Relaxed structures from a DFT study of F on C's site at the C core of the 90° Shockley partial in SiC (F-43m)

They can include metastable forms and reference structures, such as a clean host or a free molecule. Learned potentials proposed many of the starting structures, and made any amorphous part.

The defect in the perfect supercell (C287FSi288, charge -1), relaxed in r2SCAN:
576
Lattice="16.0065 -15.0911 0 16.0065 15.0911 0 0 0 12.3218" pbc="T T T"
Si 17.787 -12.577 0
C 17.782 -10.692 0.001
Si 19.559 -10.067 0.004
C 14.223 -8.176 0.001
C 19.552 -8.183 0.006
Si 21.326 -7.561 0.011
Si 16.002 -7.547 0.003
C 10.668 -5.662 0
C 16.001 -5.661 0.003
C 21.31 -5.678 0.017
Si 23.073 -5.061 0.025
Si 12.446 -5.031 0.002
Si 17.778 -5.033 0.005
C 23.058 -3.18 0.026
C 7.114 -3.147 -0.001
C 12.447 -3.145 0.002
C 17.781 -3.146 0.003
Si 8.893 -2.517 0.001
Si 14.225 -2.516 0.003
Si 19.558 -2.519 0.005
C 3.56 -0.631 -0.001
C 8.893 -0.631 0.002
C 14.226 -0.629 0.003
C 19.562 -0.633 0
Si 5.338 -0.003 0.001
Si 10.671 -0.001 0.003
Si 16.003 0 0.003
C 5.335 1.883 0.002
C 10.67 1.885 0.005
C 16.004 1.886 0.003
Si 7.114 2.51 0.005
Si 12.448 2.515 0.005
Si 17.782 2.514 0
C 7.111 4.395 0.007
C 12.447 4.402 0.008
C 17.783 4.401 0.001
Si 8.889 5.021 0.011
Si 14.225 5.03 0.005
C 8.886 6.906 0.015
C 14.225 6.919 0.006
Si 10.67 7.518 0.027
Si 16.005 7.545 0.002
C 16.005 9.432 0
Si 12.439 10.047 0.002
Si 24.85 -2.692 0.071
C 10.679 9.393 0.066
Si 15.118 -12.577 1.537
C 15.114 -10.692 1.539
C 20.45 -10.694 1.544
Si 11.557 -10.065 1.537
Si 16.892 -10.063 1.542
C 11.556 -8.178 1.539
C 16.889 -8.178 1.543
C 22.225 -8.181 1.55
Si 18.665 -7.551 1.546
Si 13.335 -7.547 1.541
C 8.002 -5.663 1.539
C 13.334 -5.661 1.542
C 18.66 -5.664 1.549
Si 9.78 -5.032 1.54
Si 15.112 -5.032 1.544
C 4.448 -3.147 1.538
C 9.781 -3.146 1.541
C 15.113 -3.145 1.543
Si 6.226 -2.518 1.54
Si 11.559 -2.517 1.542
Si 16.89 -2.516 1.544
Si 27.554 -2.517 1.54
C 0.892 -0.63 1.537
C 6.226 -0.632 1.541
C 11.559 -0.63 1.543
C 16.893 -0.63 1.542
C 22.23 -0.642 1.532
C 27.568 -0.637 1.529
Si 2.672 -0.002 1.539
Si 8.004 -0.003 1.543
Si 13.337 0 1.544
Si 18.671 -0.002 1.54
Si 24.018 -0.046 1.51
Si 29.349 0 1.535
C 2.668 1.884 1.54
C 8.003 1.883 1.545
C 13.337 1.886 1.546
C 18.672 1.884 1.539
C 24.016 1.854 1.518
C 29.344 1.883 1.534
Si 4.447 2.512 1.543
Si 9.781 2.51 1.547
Si 15.115 2.515 1.544
Si 20.45 2.512 1.535
Si 25.788 2.504 1.529
C 15.114 4.402 1.545
C 20.451 4.398 1.537
C 25.786 4.392 1.533
Si 6.221 5.024 1.547
Si 16.894 5.029 1.542
Si 22.23 5.025 1.533
C 16.893 6.916 1.542
C 22.23 6.912 1.536
Si 13.335 7.542 1.548
Si 18.673 7.544 1.539
Si 24.008 7.542 1.537
C 13.334 9.436 1.543
C 18.673 9.43 1.538
Si 15.116 10.057 1.539
Si 20.453 10.058 1.538
C 15.111 11.946 1.53
Si 16.899 12.576 1.534
C 24.002 -5.669 1.556
Si 25.791 -5.06 1.592
Si 20.433 -5.039 1.555
C 20.432 -3.152 1.553
C 25.796 -3.179 1.593
Si 22.202 -2.524 1.559
C 9.78 4.396 1.55
Si 11.56 5.02 1.554
C 11.56 6.901 1.564
Si 7.996 7.534 1.555
C 16.006 -13.206 3.077
Si 17.785 -12.577 3.08
C 12.447 -10.692 3.077
C 17.783 -10.692 3.081
Si 14.225 -10.062 3.08
Si 19.561 -10.064 3.084
C 8.89 -8.179 3.076
C 14.223 -8.176 3.081
C 19.558 -8.177 3.086
Si 21.336 -7.551 3.089
Si 10.668 -7.547 3.079
Si 16.001 -7.547 3.083
C 10.668 -5.661 3.08
C 15.999 -5.661 3.085
C 21.334 -5.664 3.09
Si 7.113 -5.032 3.079
Si 12.446 -5.031 3.082
Si 17.774 -5.033 3.088
Si 23.111 -5.037 3.095
C 23.112 -3.15 3.088
C 7.115 -3.147 3.079
C 12.447 -3.145 3.083
C 17.774 -3.146 3.087
C 28.457 -3.149 3.066
Si 3.559 -2.517 3.077
Si 8.893 -2.517 3.081
Si 14.225 -2.515 3.084
Si 19.548 -2.517 3.088
Si 24.89 -2.522 3.091
C 3.559 -0.631 3.079
C 8.893 -0.631 3.083
C 14.226 -0.629 3.085
C 19.56 -0.631 3.08
C 24.9 -0.64 3.064
C 30.236 -0.631 3.073
Si 0.003 0 3.076
Si 5.338 -0.002 3.081
Si 10.671 -0.002 3.084
Si 16.003 0 3.083
Si 21.338 -0.003 3.073
Si 26.676 -0.002 3.069
C 5.336 1.884 3.083
C 10.671 1.884 3.087
C 16.004 1.887 3.084
C 21.341 1.881 3.073
C 26.677 1.881 3.071
Si 7.114 2.512 3.085
Si 12.449 2.512 3.088
Si 17.782 2.515 3.08
Si 23.121 2.503 3.063
Si 28.455 2.514 3.075
C 7.112 4.398 3.087
C 12.449 4.397 3.094
C 17.782 4.401 3.081
C 23.121 4.392 3.069
Si 8.89 5.024 3.09
Si 14.226 5.03 3.087
Si 19.561 5.029 3.077
Si 24.897 5.026 3.073
C 8.89 6.911 3.094
C 14.225 6.918 3.088
C 19.561 6.915 3.078
Si 10.671 7.531 3.104
Si 16.004 7.545 3.083
Si 21.34 7.543 3.076
C 10.674 9.414 3.118
C 16.004 9.432 3.079
C 21.341 9.429 3.077
Si 12.448 10.055 3.089
Si 17.785 10.059 3.078
C 17.785 11.945 3.074
Si 14.229 12.576 3.074
Si 15.119 -12.576 4.618
C 15.116 -10.69 4.619
C 20.452 -10.691 4.624
Si 11.559 -10.06 4.617
Si 16.894 -10.062 4.622
C 11.557 -8.175 4.619
C 16.892 -8.175 4.623
C 22.228 -8.176 4.629
Si 13.335 -7.546 4.621
Si 18.67 -7.547 4.625
C 8.002 -5.661 4.619
C 13.335 -5.66 4.623
C 18.669 -5.66 4.627
C 24.007 -5.662 4.634
Si 9.78 -5.032 4.62
Si 15.112 -5.031 4.625
Si 20.446 -5.033 4.629
Si 25.785 -5.037 4.644
C 4.449 -3.146 4.616
C 9.781 -3.145 4.622
C 15.113 -3.144 4.626
C 20.445 -3.146 4.626
C 25.791 -3.15 4.613
Si 6.227 -2.517 4.619
Si 11.559 -2.516 4.623
Si 16.89 -2.515 4.626
Si 22.22 -2.516 4.62
Si 27.57 -2.515 4.606
C 0.893 -0.63 4.615
C 6.227 -0.631 4.621
C 11.56 -0.629 4.625
C 16.893 -0.629 4.623
C 22.228 -0.63 4.614
C 27.568 -0.631 4.608
Si 2.672 -0.001 4.618
Si 8.005 -0.002 4.623
Si 13.337 0 4.626
Si 18.67 0 4.62
Si 24.005 0.005 4.598
Si 29.349 0 4.612
C 2.669 1.885 4.62
C 8.004 1.885 4.625
C 13.337 1.887 4.629
C 18.672 1.886 4.62
C 24.008 1.887 4.606
C 29.345 1.886 4.615
Si 4.448 2.514 4.622
Si 9.781 2.513 4.627
Si 15.115 2.516 4.626
Si 20.451 2.514 4.614
Si 25.787 2.516 4.609
C 9.781 4.4 4.63
C 15.115 4.404 4.628
C 20.451 4.4 4.616
C 25.787 4.4 4.614
Si 6.223 5.028 4.627
Si 11.559 5.028 4.635
Si 16.894 5.03 4.623
Si 22.23 5.028 4.611
C 11.559 6.914 4.643
C 16.893 6.917 4.623
C 22.23 6.914 4.615
Si 8 7.541 4.633
Si 13.337 7.544 4.631
Si 18.673 7.544 4.62
Si 24.008 7.544 4.617
C 13.338 9.432 4.628
C 18.673 9.43 4.618
Si 15.118 10.059 4.621
Si 20.453 10.058 4.618
C 15.122 11.946 4.61
Si 16.902 12.575 4.614
C 28.467 -3.142 6.142
Si 24.891 -2.504 6.112
C 24.896 -0.619 6.136
Si 26.677 0.009 6.14
Si 23.113 2.527 6.143
Si 14.24 12.579 6.146
C 16.009 -13.204 6.157
Si 17.788 -12.575 6.16
C 12.449 -10.688 6.157
C 17.785 -10.689 6.162
Si 14.227 -10.059 6.159
Si 19.563 -10.061 6.164
C 8.891 -8.173 6.157
C 14.226 -8.174 6.161
C 19.561 -8.174 6.166
Si 10.669 -7.544 6.159
Si 16.004 -7.545 6.163
Si 21.339 -7.547 6.168
C 10.669 -5.659 6.161
C 16.003 -5.659 6.164
C 21.339 -5.659 6.169
Si 7.113 -5.032 6.159
Si 12.447 -5.03 6.163
Si 17.781 -5.03 6.166
Si 23.114 -5.032 6.169
C 7.115 -3.146 6.16
C 12.447 -3.144 6.164
C 17.784 -3.144 6.167
C 23.118 -3.142 6.159
Si 3.564 -2.516 6.156
Si 8.893 -2.516 6.162
Si 14.225 -2.515 6.165
Si 19.56 -2.514 6.165
C 3.562 -0.63 6.158
C 8.893 -0.63 6.163
C 14.227 -0.628 6.165
C 19.56 -0.629 6.161
C 30.241 -0.627 6.151
Si 0.008 0.003 6.155
Si 5.34 -0.001 6.16
Si 10.671 0 6.165
Si 16.004 0.001 6.164
Si 21.334 0.004 6.152
C 5.338 1.886 6.162
C 10.671 1.887 6.167
C 16.005 1.887 6.165
C 21.34 1.888 6.154
C 26.678 1.89 6.15
Si 7.115 2.514 6.165
Si 12.448 2.518 6.171
Si 17.783 2.515 6.161
Si 28.457 2.52 6.154
C 7.114 4.402 6.167
C 12.446 4.408 6.177
C 17.784 4.401 6.162
C 23.118 4.407 6.151
Si 8.891 5.03 6.17
Si 14.225 5.033 6.17
Si 19.562 5.029 6.159
Si 24.897 5.034 6.153
C 8.89 6.919 6.174
C 14.223 6.921 6.172
C 19.562 6.915 6.159
Si 10.667 7.549 6.181
Si 16.004 7.545 6.165
Si 21.341 7.543 6.157
C 10.668 9.438 6.192
C 16.004 9.431 6.162
C 21.342 9.429 6.158
Si 12.448 10.062 6.169
Si 17.786 10.06 6.159
C 17.794 11.946 6.152
C 25.796 -3.128 7.638
Si 15.123 -12.571 7.697
C 15.118 -10.687 7.7
C 20.454 -10.689 7.704
Si 11.56 -10.056 7.696
Si 16.897 -10.059 7.702
C 11.559 -8.172 7.699
C 16.895 -8.173 7.703
C 22.23 -8.172 7.71
Si 8.002 -7.547 7.698
Si 13.337 -7.543 7.701
Si 18.672 -7.545 7.706
Si 24.007 -7.545 7.712
C 8.002 -5.661 7.7
C 13.336 -5.658 7.702
C 18.673 -5.658 7.707
C 24.007 -5.654 7.714
Si 9.78 -5.031 7.701
Si 15.114 -5.03 7.704
Si 20.45 -5.033 7.708
Si 25.778 -5.017 7.727
C 4.449 -3.146 7.698
C 9.781 -3.145 7.702
C 15.115 -3.143 7.705
C 20.458 -3.144 7.71
Si 6.228 -2.517 7.7
Si 11.559 -2.515 7.704
Si 16.893 -2.515 7.706
Si 22.228 -2.507 7.691
Si 27.59 -2.498 7.662
C 0.9 -0.627 7.694
C 6.227 -0.63 7.701
C 11.56 -0.629 7.705
C 16.894 -0.628 7.704
C 22.23 -0.623 7.693
C 27.575 -0.619 7.683
Si 2.677 0.001 7.697
Si 8.005 -0.001 7.703
Si 13.338 0.001 7.706
Si 18.672 0 7.702
Si 23.993 0.042 7.655
Si 29.361 0.01 7.689
C 2.672 1.888 7.7
C 8.005 1.887 7.705
C 13.338 1.888 7.708
C 18.674 1.886 7.701
C 24.005 1.91 7.681
C 29.35 1.892 7.694
Si 4.45 2.515 7.702
Si 9.782 2.517 7.707
Si 15.116 2.516 7.705
Si 20.451 2.514 7.698
Si 25.789 2.529 7.687
C 9.78 4.405 7.711
C 15.116 4.403 7.707
C 20.452 4.4 7.699
C 25.787 4.408 7.694
Si 6.225 5.03 7.707
Si 11.555 5.042 7.719
Si 16.895 5.03 7.703
Si 22.231 5.029 7.697
C 11.549 6.942 7.732
C 16.894 6.917 7.703
C 22.23 6.915 7.698
Si 18.674 7.544 7.7
Si 13.334 7.552 7.714
C 13.328 9.441 7.715
C 18.674 9.431 7.699
Si 15.118 10.061 7.702
Si 20.454 10.059 7.699
C 15.141 11.948 7.68
Si 16.916 12.578 7.69
Si 24.826 -2.384 8.99
C 16.014 -13.198 9.238
Si 17.792 -12.572 9.24
C 12.451 -10.682 9.237
C 17.786 -10.687 9.242
Si 14.23 -10.055 9.24
Si 19.564 -10.061 9.245
C 8.891 -8.176 9.239
C 14.227 -8.171 9.241
C 19.561 -8.173 9.247
Si 10.669 -7.545 9.24
Si 16.004 -7.544 9.243
C 10.669 -5.66 9.241
C 16.004 -5.658 9.244
Si 7.114 -5.032 9.24
Si 12.447 -5.03 9.242
Si 17.781 -5.03 9.246
C 7.115 -3.146 9.241
C 12.448 -3.144 9.244
C 17.784 -3.144 9.245
C 28.517 -3.126 9.196
Si 3.563 -2.516 9.239
Si 8.892 -2.516 9.242
Si 14.226 -2.515 9.245
Si 19.56 -2.515 9.247
C 3.562 -0.629 9.239
C 8.893 -0.63 9.243
C 14.227 -0.629 9.245
C 19.563 -0.63 9.242
C 24.893 -0.572 9.189
C 30.256 -0.617 9.228
Si 0.019 0.01 9.232
Si 5.34 -0.001 9.241
Si 10.671 0 9.245
Si 16.004 0 9.244
Si 21.338 0 9.239
Si 26.694 0.037 9.209
C 5.338 1.886 9.243
C 10.671 1.887 9.247
C 16.005 1.887 9.245
C 21.342 1.883 9.238
C 26.682 1.903 9.227
Si 7.116 2.514 9.245
Si 12.448 2.517 9.247
Si 17.783 2.515 9.242
Si 23.119 2.514 9.236
Si 28.463 2.53 9.231
C 7.114 4.402 9.248
C 17.784 4.401 9.243
C 23.12 4.398 9.238
Si 14.226 5.032 9.248
Si 19.562 5.029 9.24
Si 24.897 5.03 9.237
C 14.225 6.92 9.249
C 19.562 6.915 9.24
Si 16.005 7.545 9.244
Si 21.341 7.543 9.239
C 16.005 9.433 9.242
C 21.342 9.43 9.239
Si 17.787 10.06 9.24
C 17.791 11.947 9.236
Si 14.285 12.589 9.212
Si 21.339 -7.548 9.251
C 21.341 -5.655 9.251
Si 23.122 -5.044 9.256
C 23.163 -3.14 9.263
C 12.447 4.406 9.251
Si 8.892 5.032 9.251
C 8.886 6.924 9.257
Si 10.653 7.582 9.281
C 10.629 9.516 9.322
Si 12.441 10.075 9.26
F 26.14 -2.649 10.187
Si 27.828 -2.382 10.711
Si 15.131 -12.562 10.778
C 15.12 -10.682 10.78
C 20.448 -10.696 10.785
Si 11.559 -10.061 10.779
Si 16.897 -10.058 10.782
C 11.557 -8.176 10.78
C 16.893 -8.173 10.784
C 22.215 -8.19 10.794
Si 13.336 -7.546 10.782
Si 18.67 -7.547 10.787
C 8.002 -5.662 10.78
C 13.335 -5.66 10.783
C 18.668 -5.661 10.787
C 23.95 -5.699 10.81
Si 9.78 -5.032 10.782
Si 15.113 -5.031 10.784
Si 20.444 -5.036 10.791
C 4.448 -3.146 10.78
C 9.781 -3.146 10.783
C 15.115 -3.144 10.784
C 20.454 -3.149 10.783
Si 6.227 -2.517 10.781
Si 11.559 -2.516 10.784
Si 16.892 -2.516 10.785
Si 22.227 -2.517 10.799
C 0.896 -0.628 10.777
C 6.227 -0.631 10.782
C 11.559 -0.629 10.785
C 16.894 -0.629 10.784
C 22.233 -0.637 10.777
C 27.614 -0.571 10.757
Si 2.675 0 10.78
Si 8.005 -0.002 10.784
Si 13.337 0 10.785
Si 18.671 -0.001 10.783
Si 24.011 -0.022 10.769
Si 29.392 0.044 10.769
C 2.669 1.885 10.781
C 8.004 1.885 10.785
C 13.337 1.887 10.787
C 18.673 1.885 10.782
C 24.015 1.868 10.774
C 29.36 1.911 10.774
Si 4.447 2.511 10.783
Si 9.781 2.514 10.787
Si 15.115 2.515 10.785
Si 20.451 2.513 10.779
Si 25.788 2.511 10.774
C 9.78 4.402 10.79
C 15.115 4.403 10.786
C 20.451 4.399 10.779
C 25.787 4.397 10.777
Si 6.218 5.019 10.789
Si 11.557 5.032 10.79
Si 16.894 5.03 10.783
Si 22.23 5.026 10.778
C 11.555 6.924 10.798
C 16.894 6.917 10.783
C 22.23 6.913 10.779
Si 7.983 7.518 10.798
Si 13.336 7.546 10.789
Si 18.674 7.544 10.781
Si 24.008 7.543 10.78
C 13.335 9.438 10.788
C 18.674 9.431 10.78
Si 15.12 10.06 10.782
Si 20.454 10.059 10.78
C 15.126 11.95 10.773
Si 16.909 12.577 10.778
Si 25.688 -5.059 10.955
C 16.009 -13.204 12.319
C 12.446 -10.693 12.319
Si 14.226 -10.061 12.321
C 8.89 -8.179 12.319
Si 10.668 -7.548 12.321
Si 7.113 -5.033 12.321
C 28.42 -3.14 12.288
Si 3.561 -2.516 12.32
C 24.923 -0.738 12.27
C 30.242 -0.623 12.314
Si 0.011 0.004 12.319
Si 21.338 -0.005 12.319
Si 26.682 -0.022 12.308
C 21.341 1.88 12.317
C 26.675 1.867 12.31
Si 23.121 2.504 12.312
Si 28.456 2.514 12.317
C 23.12 4.392 12.316
Si 19.561 5.029 12.32
Si 24.897 5.026 12.317
C 19.562 6.915 12.32
Si 21.34 7.543 12.319
C 21.341 9.429 12.32
Si 17.786 10.059 12.32
C 17.788 11.946 12.318
Si 14.243 12.584 12.31
